Relaxed structures from a DFT study of these cases:
- Hf in place of one Si atom in the top plane of the Si/Ti-terminated C54-TiSi2(131) surface; axes a < b < c
- Hf in place of one Si atom 0.5 Å below the Si/Ti-terminated C54-TiSi2(131) surface; axes a < b < c
- Hf in place of one Si atom 2.8 Å below the Si/Ti-terminated C54-TiSi2(131) surface; axes a < b < c
- Hf in place of one Si atom 4.6 Å below the Si/Ti-terminated C54-TiSi2(131) surface; axes a < b < c

They can include metastable forms, forms that only their symmetry keeps from distorting, and reference structures, such as a clean host or a free molecule. Many lattices were held, and may come from another functional. Learned potentials proposed many of the starting structures, and made any amorphous part.

A slab (1 Hf, 39 Si and 20 Ti atoms), relaxed in rev-vdW-DF2 with the first 18 atoms held:
60
Lattice="8.3057 0 0 -4.139 8.8658 0 0 0 23.3" pbc="T T F"
Si -1.577 3.965 5.5
Si 1.216 3.954 5.54
Ti 3.972 3.96 5.52
Ti -2.25 8.393 5.52
Si 0.507 8.398 5.5
Si 3.299 8.387 5.54
Si 0.493 1.588 6.075
Si 3.285 1.577 6.115
Ti 6.042 1.582 6.095
Ti -0.18 6.015 6.095
Si 2.576 6.021 6.075
Si 5.368 6.01 6.115
Ti -0.194 3.316 7.821
Si 2.562 3.321 7.801
Si 5.355 3.31 7.841
Si -0.868 7.743 7.841
Ti 1.889 7.749 7.821
Si 4.646 7.754 7.801
Si 4.607 0.956 8.322
Si -1.614 5.389 8.327
Ti 1.864 0.941 8.369
Si 7.424 0.932 8.374
Si 1.199 5.366 8.387
Ti 3.949 5.373 8.367
Si 1.184 2.664 10.135
Ti 3.957 2.675 10.102
Si 6.719 2.664 10.09
Ti -2.265 7.105 10.12
Si 0.485 7.1 10.09
Si 3.269 7.095 10.136
Si 0.46 0.302 10.656
Si 3.269 0.3 10.698
Ti 6.008 0.287 10.681
Ti -0.21 4.737 10.7
Si 2.548 4.736 10.669
Si 5.347 4.726 10.689
Si 5.348 2.003 12.427
Si 2.54 2.051 12.364
Ti 1.86 6.456 12.432
Si 4.598 6.468 12.362
Ti -0.194 2.014 12.453
Si -0.903 6.462 12.498
Si -1.617 4.057 12.947
Ti -2.338 8.541 12.934
Ti 3.933 4.087 12.97
Si 0.422 8.5 13.002
Si 1.189 4.074 13.056
Si 3.289 8.484 13.076
Ti 3.956 1.471 14.621
Si 6.588 1.454 14.631
Ti -2.347 5.772 14.612
Si 3.253 5.804 14.703
Si 1.27 1.369 14.773
Si 0.439 5.819 14.754
Ti 1.874 7.901 15.247
Ti -0.269 3.414 15.254
Si 2.515 3.499 15.277
Si 5.249 3.516 15.3
Si 4.52 7.845 15.361
Hf -1.062 7.913 15.448

A slab (1 Hf, 39 Si and 20 Ti atoms), relaxed in rev-vdW-DF2 with the first 18 atoms held:
60
Lattice="8.3057 0 0 -4.139 8.8658 0 0 0 23.3" pbc="T T F"
Si -1.577 3.965 5.5
Si 1.216 3.954 5.54
Ti 3.972 3.96 5.52
Ti -2.25 8.393 5.52
Si 0.507 8.398 5.5
Si 3.299 8.387 5.54
Si 0.493 1.588 6.075
Si 3.285 1.577 6.115
Ti 6.042 1.582 6.095
Ti -0.18 6.015 6.095
Si 2.576 6.021 6.075
Si 5.368 6.01 6.115
Ti -0.194 3.316 7.821
Si 2.562 3.321 7.801
Si 5.355 3.31 7.841
Si -0.868 7.743 7.841
Ti 1.889 7.749 7.821
Si 4.646 7.754 7.801
Si 4.611 0.956 8.332
Si -1.616 5.393 8.315
Ti 1.867 0.941 8.366
Si 7.425 0.933 8.383
Si 1.2 5.366 8.389
Ti 3.943 5.372 8.36
Si 1.194 2.655 10.138
Ti 3.948 2.681 10.111
Si 6.705 2.667 10.086
Ti -2.261 7.106 10.115
Si 0.493 7.109 10.091
Si 3.273 7.087 10.138
Si 0.457 0.298 10.651
Si 3.274 0.314 10.704
Ti 6.039 0.293 10.708
Ti -0.207 4.716 10.679
Si 2.543 4.732 10.68
Si 5.332 4.729 10.674
Ti -0.251 2.031 12.408
Si -0.85 6.424 12.417
Si 4.611 6.451 12.365
Si 2.457 2.022 12.544
Si 5.332 2.01 12.454
Ti 1.879 6.467 12.456
Ti -2.242 8.457 12.851
Si 0.464 8.512 12.939
Si -1.663 4.1 12.953
Si 1.128 4.077 13.042
Ti 3.901 4.083 12.996
Si 3.383 8.472 13.107
Ti 3.982 1.408 14.669
Ti -2.385 5.913 14.657
Si 0.326 5.917 14.73
Si 6.585 1.485 14.799
Si 3.127 5.676 14.787
Hf 0.872 0.781 15.106
Si 2.33 3.273 15.184
Ti -0.335 3.54 15.238
Ti 1.867 7.903 15.243
Si -0.918 8.013 15.218
Si 5.259 3.549 15.255
Si 4.24 7.246 16.103

A slab (1 Hf, 39 Si and 20 Ti atoms), relaxed in rev-vdW-DF2 with the first 18 atoms held:
60
Lattice="8.3057 0 0 -4.139 8.8658 0 0 0 23.3" pbc="T T F"
Si -1.577 3.965 5.5
Si 1.216 3.954 5.54
Ti 3.972 3.96 5.52
Ti -2.25 8.393 5.52
Si 0.507 8.398 5.5
Si 3.299 8.387 5.54
Si 0.493 1.588 6.075
Si 3.285 1.577 6.115
Ti 6.042 1.582 6.095
Ti -0.18 6.015 6.095
Si 2.576 6.021 6.075
Si 5.368 6.01 6.115
Ti -0.194 3.316 7.821
Si 2.562 3.321 7.801
Si 5.355 3.31 7.841
Si -0.868 7.743 7.841
Ti 1.889 7.749 7.821
Si 4.646 7.754 7.801
Si 4.606 0.948 8.311
Si -1.626 5.394 8.32
Ti 1.875 0.945 8.386
Si 7.434 0.927 8.384
Si 1.196 5.359 8.383
Ti 3.954 5.364 8.381
Ti 3.889 2.724 10.028
Si 6.694 2.642 10.069
Ti -2.253 7.114 10.134
Si 0.478 7.087 10.104
Si 3.3 7.077 10.133
Si 1.175 2.681 10.158
Ti 6.056 0.213 10.62
Si 0.47 0.32 10.662
Si 3.321 0.344 10.748
Ti -0.245 4.741 10.704
Si 2.506 4.778 10.683
Si 5.312 4.714 10.778
Hf 5.287 2.107 12.391
Si 2.529 2.161 12.444
Si 4.628 6.578 12.402
Ti -0.131 2.095 12.469
Si -0.907 6.508 12.458
Ti 1.867 6.503 12.47
Si -1.53 4.221 13.039
Ti -2.318 8.611 13.003
Si 3.214 8.61 13.044
Ti 3.848 4.302 13.09
Si 0.401 8.484 13.061
Si 1.182 4.164 13.158
Ti -2.34 5.924 14.701
Ti 3.888 1.417 14.765
Si 1.216 1.469 14.792
Si 6.604 1.476 14.793
Si 0.325 5.941 14.776
Si 3.224 5.98 14.785
Si 5.308 3.502 15.162
Ti -0.268 3.515 15.314
Si -3.727 8.039 15.279
Ti 1.771 7.963 15.293
Si 2.443 3.561 15.353
Si -1.013 7.994 15.353

A slab (1 Hf, 39 Si and 20 Ti atoms), relaxed in rev-vdW-DF2 with the first 18 atoms held:
60
Lattice="8.3057 0 0 -4.139 8.8658 0 0 0 23.3" pbc="T T F"
Si -1.577 3.965 5.5
Si 1.216 3.954 5.54
Ti 3.972 3.96 5.52
Ti -2.25 8.393 5.52
Si 0.507 8.398 5.5
Si 3.299 8.387 5.54
Si 0.493 1.588 6.075
Si 3.285 1.577 6.115
Ti 6.042 1.582 6.095
Ti -0.18 6.015 6.095
Si 2.576 6.021 6.075
Si 5.368 6.01 6.115
Ti -0.194 3.316 7.821
Si 2.562 3.321 7.801
Si 5.355 3.31 7.841
Si -0.868 7.743 7.841
Ti 1.889 7.749 7.821
Si 4.646 7.754 7.801
Si 4.631 0.94 8.313
Si -1.624 5.413 8.35
Ti 3.908 5.391 8.295
Ti 1.873 0.931 8.383
Si 7.426 0.921 8.369
Si 1.189 5.364 8.399
Si 1.186 2.633 10.134
Ti 3.909 2.583 10.077
Si 6.788 2.585 10.074
Si 0.477 7.12 10.079
Ti -2.251 7.217 10.099
Si 3.324 7.054 10.154
Si 0.453 0.322 10.712
Si 3.264 0.299 10.736
Ti 6.022 0.263 10.707
Ti -0.12 4.715 10.71
Si 2.547 4.699 10.687
Hf 5.338 4.733 10.736
Si 2.514 2.079 12.409
Si 5.303 2.068 12.407
Si -0.957 6.467 12.417
Ti 1.822 6.506 12.43
Ti -0.236 2.063 12.456
Si 4.529 6.588 12.501
Si 0.41 8.54 12.985
Ti -2.317 8.592 13.019
Si -1.643 4.077 13.071
Si 1.186 4.108 13.099
Ti 3.864 4.142 13.128
Si 3.231 8.556 13.093
Si 1.188 1.459 14.748
Ti 3.9 1.452 14.657
Si 6.533 1.512 14.695
Ti -2.352 5.89 14.666
Si 0.301 5.936 14.691
Si 3.209 5.951 14.751
Ti -0.296 3.508 15.264
Si 2.453 3.549 15.316
Si -3.733 8.012 15.327
Si -1.027 8.006 15.322
Ti 1.741 7.961 15.264
Si 5.273 3.554 15.377
